MgAgInTe3 [Cm] was studied in TASK, where its electron effective mass equals 0.20 m_0.
Al2GaB2Sb5 [No. 160] (at 6 GPa) was studied in r2SCAN-L, where its average volume per atom equals 22.8 A^3/atom.
Cu3CoSc4 [No. 123] was studied in vdW-DF-cx, where its density of states N(E) averaged over approximately EF ± 0.2 eV equals 0.763 states/eV per atom, its spin polarization ratio near the Fermi energy equals -2.69 % and its highest spin moment of any atom equals 0.315 Bohr magnetons.
Within DFT-HSE06, BaPdZn3 [Pm-3m] is found to have a theoretical electronic band gap of 0.00 eV.
Within DFT-PBEsol, LiAgIn2Se4 [I-4] (+2% biaxial strain in the (100) plane, other dimensions held) is found to have a theoretical electronic band gap of 0.69 eV.
HgLi4P2 [No. 166] was studied in DFT-r2SCAN, where its electron effective mass equals 0.49 m_0.
Within DFT-r2SCAN, Be4CsSb3 [No. 123] is found to have an elastic constant C33 of 55.02 GPa, an elastic constant C44 of 23.17 GPa, a Poisson's ratio (Voigt–Reuss–Hill average) of 0.256, a polycrystalline longitudinal sound velocity of 3.745 km s⁻¹, a polycrystalline shear wave velocity of 2.144 km s⁻¹ and an elastic Debye temperature θD of 247.3 K.
Within DFT-r2SCAN, Tl2PBi [No. 122] is found to have a crystallographic density Dx of 7.982 g/cm3, a mean nearest-neighbor separation of 2.728 angstrom, a lattice constant a of 6.506 angstrom, a length of lattice vector c of 12.75 angstrom and a ⟨d⟩ from the Tl site to its 4 NNs of 2.808 angstrom.
Within r2SCAN-L, Pd2MnGa [Fm-3m] is found to have a magnetization M of 1.05 Bohr magnetons per atom.
WCr2PtC [P4/mmm] (+1% biaxial strain in the (001) plane) was studied in DFT-PBEsol, where its theoretical electronic band gap equals 0.00 eV.
FePd6Sb [P4/mmm] was studied in PET-OMat-S (machine-learned potential), where its bulk elastic modulus equals 149 GPa.
Within PET-OMAD-S (machine-learned potential), NiRbO6I [No. 149] is found to have a VRH shear modulus G of 28.65 GPa, a Hill-averaged Young's modulus of 73.36 GPa, an elastic constant C11 of 157.6 GPa, an elastic constant C12 of 63.09 GPa, an elastic constant C13 of 19.77 GPa and an elastic constant C33 of 58.58 GPa.
InCrTe4 [No. 10] (on the lattice of CrAuTe4) was studied in DFT-PBEsol, where its mean nearest-neighbor separation equals 2.701 angstrom and its ⟨d⟩ from the In site to its 4 NNs equals 2.928 angstrom.
IrRh3 [No. 194] (on the lattice of Rh3Co) was studied in r2SCAN-L, where its theoretical electronic band gap equals 0.00 eV.
La2CaGeO6 [No. 148] was studied in DFT-PBEsol, where its average volume per atom equals 13.0 A^3/atom.
Within PBE+U, Sn2Gd2Er3P [No. 38] is found to have a lattice constant a of 6.379 angstrom, a b-axis length of 15.28 angstrom and a length of lattice vector c of 8.732 angstrom.
NiCo3 [No. 221] (at 8 GPa) was studied in vdW-DF-cx, where its density of states N(E) averaged over approximately EF ± 0.2 eV equals 1.067 states/eV per atom, its Fermi velocity averaged over the Fermi surface equals 2.926 10⁵ m/s, its spin polarization ratio near the Fermi energy equals -69.66 % and its highest spin moment of any atom equals 1.577 Bohr magnetons.
Within DFT-r2SCAN, CaSnCl6 [R-3] (on the lattice of CaTiCl6) is found to have a VRH shear modulus G of 15.79 GPa, a Hill-averaged Young's modulus of 40.61 GPa, an elastic constant C11 of 50.19 GPa, an elastic constant C12 of 16.90 GPa and an elastic constant C13 of 24.27 GPa.
NiBaO2 [No. 63] was studied in r2SCAN50, where its theoretical minimum direct band gap equals 6.737 eV.
Within r2SCAN-L, cubic antiperovskite Ca3GeO (at 2 GPa) is found to have an E_onset (α = 10 μm⁻¹) of 1.034 eV, a power reflection coefficient at 589 nm of 34.91 %, a n(589 nm) of 3.295, an imaginary refractive index (589 nm) of 1.342, a n(193 nm) of 1.197 and an imaginary refractive index (193 nm) of 1.436.
Within r2SCAN+D3(BJ), VMo2Se4Te2 [No. 156] is found to have a magnetization M of 0.11 Bohr magnetons per atom.
Within r2SCAN+rVV10, Ni2Ru3Mo5 [No. 8] is found to have a density of states N(E) averaged over approximately EF ± 0.2 eV of 0.891 states/eV per atom.
Within DFT (LDA), C8H8N18O8 [No. 2] (+1% biaxial strain in the (001) plane) is found to have an electron effective mass of 9.01 m_0.
beta-Li3PO4 (-3% uniaxial strain along [100]) was studied in mBEEF (remark: doubtful: the cell isn't fully relaxed), where its strain-induced change in total energy equals 3.853 meV atom⁻¹ and its applied uniaxial stress (σ > 0 for tension) equals -4.195 GPa.